DFT results

Formula  Symmetry  Method  Result
rock-salt SnAs  -  r²SCAN+rVV10  ρ 6.86 g/cm^3; energy above the convex hull of competing phases -8 meV atom⁻¹; cohesive energy per atom 3.35 eV atom⁻¹; N(EF) 0.30 per eV per atom
NaLi2Sb  Fm-3m  r²SCAN+rVV10  ρ 3.38 g/cm^3; energy above the convex hull of competing phases -15 meV atom⁻¹; cohesive energy per atom 2.49 eV atom⁻¹
BaY2NiO5  Immm  r²SCAN+U+rVV10  ρ 6.17 g/cm^3; energy above the convex hull of competing phases 9 meV atom⁻¹
Mg4V2O9  P-3c1  DFT (r2SCAN)  ρ 3.83 g/cm^3; energy above the convex hull of competing phases 70 meV atom⁻¹; cohesive energy per atom 5.57 eV atom⁻¹